First-principles data

Q: What does GFN1-xTB (tight binding) give for SnSi5Ge6 in No. 5 (uniaxially strained by +3% along [010], zero transverse strain) (remark: doubtful)?
A: The average electron effective mass is 0.26 mₑ.

Task: estimate the PBE+D3(BJ) result for ordered WS1.75Te0.25 in No. 8.
Answer: cell volume per atom 18.5 A^3/atom

Q: What does HSE give for ordered Hf0.25Ti0.75O2 in No. 65?
A: The calculated direct gap Eg,dir is 3.684 eV.

Task: estimate the DFT-LDA result for CsYNi4As4 in C2/m.
Answer: ΔEf -0.51 eV atom⁻¹

Q: What does DFT-LDA give for MoAl in No. 65 (under uniaxial strain of +3% in the [100] direction) (remark: doubtful)?
A: The ⟨vF⟩ is 5.951 10⁵ m/s.

Q: What does SevenNet-l3i5 (machine-learned potential) give for Sr2SnZrO6 in No. 38?
A: The cell volume per atom is 14.4 A^3/atom.

Q: What does MACE-MPA-0 (machine-learned potential) give for WRuIrCo in Pmmm (+0.75% uniaxial strain along [100]) (remark: without LO-TO splitting)?
A: The highest-frequency Γ mode without LO–TO splitting is 201 cm⁻¹.

Q: What does HSE06@PBE give for ordered CdSe0.5Te0.5 in No. 156 (biaxial ε∥ = +2.4%, (0001) plane)?
A: The calculated Eg is 0.83 eV.